First-principles data

A gallium dopant on a nickel site in delta-Al3Ni2 (1-in-12 replacement) was studied in AM05, where its density of states within about 0.4 eV of the Fermi level equals 0.246 states/eV per atom.

Within DFT-PBEsol, a (11-20) slab of Al2In3N2P3 (space group No. 160) (3.8 Å thick film) is found to have a surface energy of 0.7 J/m2.

Within DFT-r2SCAN, a (110) slab of Heusler Pd2ScSn (space group No. 225) (4.6 Å thick film) is found to have a density of states within about 0.2 eV of the Fermi level of 0.570 states/eV per atom.

Within DFT-PBEsol, the (100) surface of Co2B (space group I4/mcm) (4.9 Å film) is found to have a work function of 4.3 eV.

The (010) surface of Na3SbCo2O6 (space group C2/m) (9.1 Å film) was studied in DFT-HSE06, where its ionization energy equals 5.0 eV.

A (100) slab of FeIr2Pt (space group No. 119) (3.8 Å thick film) was studied in BLYP, where its density of states within about 0.2 eV of the Fermi level equals 1.150 states/eV per atom, its spin polarisation near the Fermi level equals -10.16 % and its largest spin moment on one atom equals 3.166 μB.

In experiments on bulk CdAs2 (I4122), the band gap is 1.0 eV (298 K). A (001) slab of cadmium diarsenide (space group No. 92) (15.4 Å thick film) was studied in HISS, where its theoretical band gap equals 2.0 eV.

Within DFT (LDA), a (100) slab of Be2HgS6Zn3 (space group No. 5) (16.7 Å thick film) (remark: doubtful: it includes the strain energy of another functional's geometry) is found to have a surface energy of 0.8 J/m2.

Within DFT-PBEsol, Cl substituting for O (5-fold site) in Ba2SmCu3O6 (space group P4/mmm) (1 in 24) is found to have a lattice constant a of 3.863 Å, a lattice constant c of 12.08 Å, a mean distance from the doped site to its nearest neighbour of 2.054 Å and a change in volume per atom of 3.176 %.

Within optB88-vdW, a neutral Sr vacancy in Sr2Pd3Ge (space group R-3m) (24-atom cell) is found to have a density of states within about 0.4 eV of the Fermi level of 0.378 states/eV per atom.

Within DFT-PBEsol, Cs3K2RbS6 (space group Imm2) is found to have a shear modulus (Hill average) of 4.36 GPa, a Young's modulus (Hill average) of 11.87 GPa, a highest zone-centre vibration of the computed cell of 484.5 cm⁻¹, an energy of mixing from CsRbS2 and CsKS2 in the Imm2 structure of -0.102 meV/atom, a Poisson's ratio (Hill average) of 0.362 and a longitudinal speed of sound in a polycrystal of 2.695 km/s.

Ti5VGa6 (space group Immm) was studied in r2SCAN+D3(BJ)-ATM, where its formation energy equals -0.5 eV/atom.

Within DFT-HSE06, a (11-20) slab of AlAs2Ga4P3 (space group No. 160) (3.9 Å thick film) is found to have a mean distance to the nearest neighbour of 2.316 Å, a distance between the film's outermost nuclei of 2.575 Å and a shortest distance between two atoms of 2.287 Å.

Within PET-MAD-S 1.6 (machine-learned potential), AsIn2P (space group No. 187) is found to have a lowest optical phonon at the zone centre (negative if imaginary) of 67.70 cm⁻¹.

Within PBEsol+DMFT, a neutral Li interstitial in SrCuTeO6 (space group P312) (27-atom cell) is found to have a largest lasting moment of a d shell in the paramagnet of 0.641 μB and a largest instantaneous moment of a d shell of 1.079 μB.

A hafnium dopant on a copper site in chalcopyrite copper indium sulfide (space group No. 122) (1-in-8 replacement) was studied in WC (remark: doubtful: the moment doesn't fit the electron count, so bands are partly filled on this k-mesh), where its theoretical gap between filled and empty levels equals 0.000 eV.